formula	symmetry	case	functional	remark	result
(100)-oriented N5Nb3Ti2 surface	C2/m, monoclinic	film thickness 10.2 Å	PBEsol	-	theoretical E_g 0.00 eV
ordered HgSe0.6Te0.4	Imm2, orthorhombic	-	Stillinger-Weber (force field)	-	frequency of the lowest Γ-point optical mode (negative values denote imaginary frequencies) 34.25 cm^-1
Ba3SiS2O3	R3m	-	r²SCAN+D3(BJ)	-	mean atomic volume 23.2 Å^3/atom
As3In4N	P-4m2, tetragonal	C_N center, 1-in-4 replacement	HSE06	doubtful: it includes the strain energy of another functional's geometry	substitution energy 2.36 eV
As2Cs2In2O	C2/m, monoclinic	-	r2SCAN	-	mean atomic volume 30.2 Å^3/atom
F6K2Pd	P-3m1, trigonal	Cu_Pd center, 1-in-6 replacement	r2SCAN	-	M_tot per cell 1.004 Bohr magnetons; largest atomic spin magnetic moment 0.722 Bohr magnetons
AgAu3Sn3	R-3, rhombohedral	-	r²SCAN+SOC	-	mean atomic volume 23.4 Å^3/atom
(110)-oriented pyrite-type N2Si surface	-	film thickness 7.9 Å	LDA	-	ionisation energy 5.79 eV
(010)-oriented ordered Hg0.5Zn0.5S surface	Pna2_1, orthorhombic	film thickness 15.9 Å	PBEsol	-	ionisation energy 5.78 eV
Ba4Br4Ge	C2/m, monoclinic	Ge_Br⁰ center (5-fold site), 27-site supercell, all Δμ = 0 relative to the elemental phases	r²SCAN+rVV10	doubtful: it includes the strain energy of another functional's geometry	ΔE_f 4.76 eV
(100)-oriented CoFePt surface	I4mm, tetragonal	film thickness 6.7 Å	PBEsol+DMFT	-	theoretical E_g 0.00 eV
Nb3S8Ti	P-3m1, trigonal	-	GFN1-xTB (tight binding)	doubtful: it relaxed to a cell whose proportions differ from the given one's by over 8%	density of states within about 0.4 eV of the Fermi energy 1.009 states/eV per atom; Voigt–Reuss–Hill shear modulus 29.53 GPa; polycrystalline Young's modulus (Hill) 76.39 GPa; C11 104.7 GPa; C12 25.54 GPa; C13 36.57 GPa